DFT results

crystal & theory & shortest O–Hf bond length between adsorbate and surface [angstrom] & max. C-H bond length (adsorbate) [angstrom] & internal C-O bond length of the adsorbate [angstrom] \\
\hline
CH$_3$O adsorbed on the Hf/N-terminated HfN(100) surface & rev-vdW-DF2 & 1.97 & 1.11 & 1.39 \\